Calculated properties

* aluminium arsenide (AlAs) (F-43m, cubic), (110) antiphase domain boundary with a lateral shift, after a lateral shift from the ideal structure: LDA on r2SCAN geometries (remark: not checked against measurements) fault energy 621 mJ/m²
* AlN(0001) with a full mixed monolayer on the first-layer Al atoms (75% NH2, 25% NH3), band of the rock of NH2 bonded to Al (the 3rd highest in wavenumber of 3 such; 2 modes per cell), 1.0 nm² surface cell: GGA-PBEsol (remark: the slab has an unscreened polarization field) harmonic wavenumber (intensity-weighted mean) 726 cm-1
* Si(001)-(2×1) surface terminated with hydrogen except at the reaction site, band of the symmetric Si-B stretch of BH2 bonded to two Si (mixed with the motion of the slab's own bonds; one mode per cell) at the reacting site after the step B2H6(g) → BH3* + BH3(g) (at the two atoms of one dimer (bare Si and bare Si)), 2.4 nm² surface cell: GGA-PBEsol (remark: not checked against measurements; the product may have lower forms; rough, from few k-points) infrared intensity (per cell, summed over both in-plane directions) 0.0 km/mol
* wurtzite ZnO with Ca on 16.7% of the cation sites, stress-free, one quasi-random Zn40Ca8O48 cell, single domain: r²SCAN (remark: the same calculation in r2SCAN+rVV10 missed its lab check) piezoelectric constant d33 24.3 pm/V, piezoelectric constant d31 -10.7 pm/V, piezoelectric constant d15 -12.5 pm/V, piezoelectric constant d33,f of a clamped film (along c) 9.94 pm/V
* the reaction cyclo[CH2CH2CH2CH2CH2CH2]* → cyclo[CH2CH2CH2CH2CH2CH]* + H* on Ir(211): rev-vdW-DF2 (remark: not checked against measurements) reaction energy (each species adsorbed separately) -0.64 eV
* Ba-substituted Pbca ZrO2 (antipolar orthorhombic), Ba/(all cations) = 3.12%, compensating O vacancy site fraction = 1.56%, epitaxial constraint: polar phase (001), biaxial strain +3%, orientation of lowest energy for this phase, 1 SQS, Zr31BaO63: r2SCAN+rVV10 volume per cation site 34.98 Å³, mean in-plane stress (positive if tensile) 9.0 GPa
* gas-phase reaction W(NtBu)2(NMe2)2 + SiH4 → W(NtBu)2H(NMe2) + SiH3(NMe2): transition-state theory on ωB97M-V//PBE0-D3(BJ) (remark: not checked against measurements; a lower saddle may have been missed) log10 of the rate per molecule in s⁻¹ under 100 Pa of the co-reactant (200 °C) -5.1, log10 of the rate per molecule in s⁻¹ under 100 Pa of the co-reactant (300 °C) -4.0, log10 of the rate per molecule in s⁻¹ under 100 Pa of the co-reactant (400 °C) -3.2
* O_i in an Pt(111)/a-ZrO2/Pt(111) stack, in the electrode, 3.7 Å from interface 1, 9.9×10¹³ cm⁻²: r²SCAN (remark: one site in one model; not checked against measurements) formation energy at the electrode's Fermi level (against O2 molecules) 0.91 eV